Computed values

With PET-OMAD-S (machine-learned potential), we obtain for Mg3YPd4 (P4/mmm) an elastic constant C44 of 46.77 GPa, a Poisson's ratio (Hill average) of 0.390, a longitudinal speed of sound in a polycrystal of 4.174 km/s, a transverse speed of sound in a polycrystal of 1.776 km/s and an elastic Debye temperature of 232.5 K.
Calculations on AgIn3P2Te2 (P-4m2) with PET-MAD-S 1.6 (machine-learned potential) yield an elastic constant C44 of 23.88 GPa, a Poisson's ratio (Hill average) of 0.333, a longitudinal speed of sound in a polycrystal of 3.788 km/s, a transverse speed of sound in a polycrystal of 1.895 km/s and an elastic Debye temperature of 204.7 K.
Calculations on YScCS (P-3m1) with PET-MAD-S 1.6 (machine-learned potential) yield an elastic constant C44 of 78.05 GPa, a Poisson's ratio (Hill average) of 0.194, a longitudinal speed of sound in a polycrystal of 7.071 km/s, a transverse speed of sound in a polycrystal of 4.357 km/s and an elastic Debye temperature of 553.0 K.
With PET-OMAD-S (machine-learned potential), we obtain for AuAlS2 (R-3m) an elastic constant C44 of 9.68 GPa, a Poisson's ratio (Hill average) of 0.361, a longitudinal speed of sound in a polycrystal of 4.348 km/s, a transverse speed of sound in a polycrystal of 2.030 km/s and an elastic Debye temperature of 255.2 K.
With PET-MAD-S 1.6 (machine-learned potential), we obtain for In3GaNSb3 (R3m) an elastic constant C44 of 19.29 GPa, a Poisson's ratio (Hill average) of 0.348, a Vickers hardness (empirical estimate) of 2.606 GPa, a longitudinal speed of sound in a polycrystal of 3.559 km/s, a transverse speed of sound in a polycrystal of 1.718 km/s and an elastic Debye temperature of 189.0 K.
With BLYP, we obtain for Ba2MgSe2Cl2 (I4/mmm) an elastic constant C44 of -0.22 GPa.
Calculations on SnSiC (P-3m1) with PET-OMat-S (machine-learned potential) yield an elastic constant C44 of 37.77 GPa, a Poisson's ratio (Hill average) of 0.242, a longitudinal speed of sound in a polycrystal of 5.847 km/s, a transverse speed of sound in a polycrystal of 3.409 km/s and an elastic Debye temperature of 428.1 K.
With PET-OMAD-S (machine-learned potential), we obtain for Ti2ZrN3 (I4/mmm) an elastic constant C44 of 110.0 GPa, a Poisson's ratio (Hill average) of 0.255, a longitudinal speed of sound in a polycrystal of 8.471 km/s, a transverse speed of sound in a polycrystal of 4.861 km/s and an elastic Debye temperature of 739.9 K.